Calculated properties

Au2 Ca1 Mg1 Zn1 (I-4m2) by r²SCAN -> states at Fermi level with spin-orbit coupling 0.41 per eV per atom